Computed values

* orthorhombic TiSO in Cmmm: DFT (PBE) (remark: doubtful: it includes the strain energy of another functional's geometry) mixing energy relative to TiO2 and TiS2 in the P42/mnm structure 97.58 meV atom⁻¹